First-principles data

compound & symmetry & theory & volume [Å³ per atom] \\
\hline
CuPtTi$_2$ & P2$_1$/m & r2SCAN & 15 \\
Y3Ag2 & P4/mmm & r2SCAN & 26 \\
Fe$_2$NZr$_6$ & P2$_1$/c & r2SCAN & 18 \\
Br$_5$In$_3$Sn & P2$_1$2$_1$2$_1$ & r²SCAN+rVV10 & 31 \\